Calculated properties

crystal, symmetry, system, method, remark, result
tetragonal AgIn3P2Te2, P-4m2, -, r2SCAN+rVV10 and r2SCAN, signs depend on the cell's orientation, piezoelectric strain coefficient (d15) 1.3 pC/N; piezoelectric strain coefficient (d31) 1.4 pC/N
monoclinic Pb2SiS4, P21/c, -, r2SCAN, -, strongest infrared line 502 cm-1; strongest infrared line's intensity 398 km/mol; total infrared intensity 3208 km/mol; highest polar longitudinal frequency 551 cm-1
ScVO4, Cmcm, electrons, r2SCAN+SOC, -, highest power factor over relaxation time (300 K) 6.0 ×10¹⁰ W/(m K² s); highest power factor over relaxation time (600 K) 18 ×10¹⁰ W/(m K² s); highest power factor over relaxation time (900 K) 27 ×10¹⁰ W/(m K² s)
trigonal MgZnO2, P3m1, temp. 300 K, r2SCAN, -, lattice thermal conductivity (a) 51 W/(m K); lattice thermal conductivity (b) 51 W/(m K); lattice thermal conductivity (c) 36 W/(m K)
HgVO3, P-1, holes, r2SCAN+SOC, -, Seebeck coefficient at 600 K (doping 1e+18 per cm³) 665 μV/K; Seebeck coefficient at 600 K (doping 1e+19 per cm³) 466 μV/K; Seebeck coefficient at 600 K (doping 1e+20 per cm³) 269 μV/K; Seebeck coefficient at 600 K (doping 1e+21 per cm³) 90 μV/K
monoclinic YAg3F7, Cm, -, r2SCAN, has imaginary modes, most imaginary phonon frequency -68 cm-1
tetragonal TbBi2O4Br, P4/mmm, -, r2SCAN, -, highest phonon frequency 578 cm-1; mean phonon frequency 251 cm-1; Debye temperature of the mean phonon frequency 482 K; widest phonon gap 0 cm-1; zero point energy 46.7 meV/atom; isochoric specific heat at 298 K 0.237 J/(g K)
rhombohedral Sn3GeTe4, R3m, -, r2SCAN+rVV10, -, vibrational free energy (50 K) 14 meV/atom; vibrational free energy (100 K) 5 meV/atom; vibrational free energy (200 K) -28 meV/atom; vibrational free energy (298 K) -73 meV/atom; vibrational free energy (600 K) -256 meV/atom; vibrational free energy (1000 K) -559 meV/atom
hexagonal RbCa(CO3)F, P-62m, -, r2SCAN, without LO-TO splitting, top optical phonon 1498 cm-1
tetragonal InVO4, I41/amd, -, HSE06, -, electronic permittivity 4.21; refractive index 2.05; birefringence 0.125; reflectance below the gap 0.119; electronic polarisability 9.05 Å³ per formula unit
tetragonal AgInSiS4, I-4, -, r2SCAN, -, energy above hull 2 meV/atom; cohesive energy 3.77 eV/atom; density 3.71 g/cm³
orthorhombic Ba4AgCuO6, Cmcm, -, r2SCAN, -, hole Frohlich coupling 2.69; hole polaron binding 109 meV; hole polaron mass 2.3 m_e; mean longitudinal polar phonon 39 meV
Ba3Y2O6, I4/mmm, -, r2SCAN, -, electron Frohlich coupling 6.14; hole Frohlich coupling 6.41; mean longitudinal polar phonon 41 meV
CdAl4As4S, R3m, -, r2SCAN, -, mean longitudinal polar phonon 41 meV
orthorhombic Bi6Cr2O15, Ccc2, -, r2SCAN, -, spontaneous polarisation 41.5 μC/cm²; switching barrier upper bound 36.2 meV/atom; polar well depth upper bound 36.2 meV/atom; ideal switching field upper bound 13.8 MV/cm; non-polar reference's energy above the crystal 36.2 meV/atom
trigonal BaInAlF6, P3m1, -, r2SCAN, -, static permittivity 21.8
spinel Dy2CdS4, -, -, r2SCAN+rVV10, -, nearest neighbours (Cd–S) 2.55 Å; nearest neighbours (Dy–S) 2.72 Å
tetragonal YRh2GeSi, I4mm, -, r2SCAN, -, superconducting temperature at other mu star (0.10) 0.60 K; superconducting temperature at other mu star (0.16) 0.00 K
Ca6Ni5O15, P21, at 300 K, r2SCAN+U, -, lattice thermal conductivity 3.4 W/(m K); isotopically pure lattice thermal conductivity 3.4 W/(m K); lattice thermal conductivity in 100 nm grains 2.8 W/(m K); lattice thermal diffusivity 1.2 mm²/s; isochoric heat capacity 2.79 MJ/(m³ K); heat capacity weighted anharmonic linewidth percent of frequency 2.3
orthorhombic SrCa2S3, Immm, temp. 300 K, r2SCAN, -, lattice thermal conductivity 9.4 W/(m K); isotopically pure lattice thermal conductivity 9.6 W/(m K); lattice thermal conductivity in 100 nm grains 5.7 W/(m K); lattice thermal diffusivity 6.0 mm²/s; isochoric heat capacity 1.57 MJ/(m³ K); heat capacity weighted anharmonic linewidth percent of frequency 0.93
tetragonal AgCu2TaS4, P-42m, temp. 600 K, r2SCAN, -, median free path (heat carriers) 52 nm; median speed (heat carriers) 1.9 km/s; median lifetime (heat carriers) 22 ps
Ta2Ni3S8, Pbam, electrons, r2SCAN+SOC, "The undoped crystal's own electrons and holes change the coefficient by 10 μV/K or more up to 10¹⁸ per cm³ at 600 K and up to 10¹⁹ at 900 K, and the second set's often at heavier doping and lower temperature too. Those values hang on the gap, and on giving electrons and holes the same relaxation time. r2SCAN usually makes a gap too narrow. HSE06 gives these bands a gap of 1.08 eV", Seebeck coefficient at 600 K (doping 1e+18 per cm³) -610 μV/K; Seebeck coefficient at 600 K (doping 1e+19 per cm³) -480 μV/K; Seebeck coefficient at 600 K (doping 1e+20 per cm³) -286 μV/K; Seebeck coefficient at 600 K (doping 1e+21 per cm³) -105 μV/K
orthorhombic Ba4B2ON4, Cmce, -, r2SCAN, -, strongest Raman line 194 cm-1; strongest Raman line percent of area 29; strongest Raman line efficiency 190 ×10⁻⁹ per cm per sr; total Raman efficiency 660 ×10⁻⁹ per cm per sr; mean electronic permittivity 4.24
tetragonal KNdTe4, P4/nbm, temp. 300 K, r2SCAN+rVV10, -, lattice thermal conductivity 1.3 W/(m K); isotopically pure lattice thermal conductivity 1.4 W/(m K); lattice thermal conductivity in 100 nm grains 1.0 W/(m K); lattice thermal diffusivity 1.2 mm²/s; isochoric heat capacity 1.17 MJ/(m³ K); heat capacity weighted anharmonic linewidth percent of frequency 2.4
monoclinic HfO2, -, -, r2SCAN, -, highest polar longitudinal frequency 804 cm-1
alarsite (AlAsO4), -, temp. 300 K, r2SCAN, -, lattice thermal conductivity within one 100 nm grain (a) 2.4 W/(m K); lattice thermal conductivity within one 100 nm grain (b) 2.4 W/(m K); lattice thermal conductivity within one 100 nm grain (c) 4.8 W/(m K)
hexagonal Ho(OH)3, -, -, r2SCAN, -, highest phonon frequency 3803 cm-1; highest longitudinal phonon frequency at gamma 3803 cm-1; mean phonon frequency 886 cm-1; Debye temperature of the mean phonon frequency 1700 K; widest phonon gap 2935 cm-1; zero point energy 164.8 meV/atom
tetragonal PtSi, I4/mcm, -, r2SCAN, -, highest phonon energy 57 meV
cubic HgCd7Te8, F-43m, hole carriers, r2SCAN+SOC, "The undoped crystal's own electrons and holes change the coefficient by 10 μV/K or more up to 10¹⁸ per cm³ at 900 K, and the second set's often at heavier doping and lower temperature too. Those values hang on the gap, and on giving electrons and holes the same relaxation time. r2SCAN usually makes a gap too narrow. HSE06 gives these bands a gap of 1.00 eV", Seebeck coefficient at 300 K (doping 1e+18 per cm³) 463 μV/K; Seebeck coefficient at 300 K (doping 1e+19 per cm³) 268 μV/K; Seebeck coefficient at 300 K (doping 1e+20 per cm³) 104 μV/K; Seebeck coefficient at 300 K (doping 1e+21 per cm³) 28 μV/K
monoclinic LiYO2, P21/c, temp. 300 K, r2SCAN, -, cubic forces at classical thermal displacements percent of harmonic 16; four phonon percent of heat carrying phonons scattering 4; tunnelling percent of conductivity 7
rhombohedral AuIrSe2, R-3m, -, HSE06+SOC, -, undoped Seebeck coefficient (900 K) -477 μV/K
orthorhombic SrAg2SiS4, I222, -, r2SCAN, -, nearest neighbours (Si–S) 2.13 Å; nearest neighbours (Ag–S) 2.51 Å; nearest neighbours (Sr–S) 3.15 Å